We ran GGA-PBEsol on Cs2Rb6Te3Se (Fmm2, No. 42) and found that its mean clamped-ion dielectric constant is 3.549 and its mean long-wavelength refractive index is 1.884. We ran PET-OMAD-S (machine-learned potential) on AlGa2P2Sb (Cm) (-1% biaxial strain in the (100) plane) and found that its total energy per atom referenced to zero strain is 1.995 meV per atom and its mean in-plane stress σ∥ (positive = tensile) is -1.423 GPa. We ran SOGGA on AgAu2PSe4 (I222, No. 23) (under 1.5 GPa) and found that its lowest ω_opt(Γ) (< 0 if imaginary) is -45.63 cm-1. We ran GGA-PBEsol on In6P4SbAs (Cm, No. 8) and found that its modulus of rigidity (Hill average) is 28.13 GPa, its Hill Young's modulus EH is 72.82 GPa, its frequency of the highest optical mode at Γ in the computed cell is 318.4 cm-1, its ΔE_mix vs. Cm In3P2As and Cm In3P2Sb is 2.295 meV per atom, its Poisson's ratio from the Hill-averaged bulk and shear moduli is 0.294 and its Vickers hardness (empirical model) is 4.248 GPa. We ran HSE on Al5N2P3 (R3m, No. 160) and found that its lowest ω_opt(Γ) (< 0 if imaginary) is 77.92 cm-1. When La2Ni8PtSi (Immm, No. 71) is calculated with DFT-LDA, the calculated band gap is 0.00 eV. We ran GGA-PBEsol on LaScRu (P4/nmm, No. 129) and found that its elastic stiffness c33 is 128.0 GPa, its elastic stiffness c44 is 31.10 GPa, its direction-averaged Drude plasma frequency is 2.928 eV, its intraband plasma energy for polarisation parallel to the basal plane is 2.818 eV, its Drude plasma frequency for light polarized along c is 3.137 eV and its ρ × λ (directional average) is 19.42 10⁻¹⁶ Ω m². We ran HSE on MgTl2SiTe4 (I-42m, No. 121) and found that its ΔHf is -0.48 eV atom⁻¹.